Calculated properties

Within PBE0-D3(BJ) on r2SCAN+rVV10 geometries, one H2O molecule in amorphous SiO2 (OH/Si = 1/6, modeled as Si36O75H6) (at one cell's bottleneck, in a ring of 12 Si and 12 O atoms, centred 2.13 Å from the nearest atom of the undisturbed glass, closest contact H to O 1.93 Å) (remark: not checked against measurements; the glass is a bond-switching model; a lower path may be missing) is found to have an energy barrier for permeation from the gas phase to the highest saddle point on the most favourable path through the glass of 0.21 eV and an activation energy for diffusion, from the most stable site to the top of the easiest path through the glass of 0.89 eV.